Calculated properties

According to r²SCAN, a neutral Ni vacancy (VNi) in strontium nickel phosphide (SrNi2P2) (I4/mmm, no. 139) (nickel chemical potential at its upper limit) has an E_f (unrelaxed) of 1.45 eV and a total moment difference (final − initial) of 0.0 μ_B.

According to r²SCAN, the (001) surface of HfAs2 (Pnma) (ending in As over Hf) has a WF of 4.13 eV.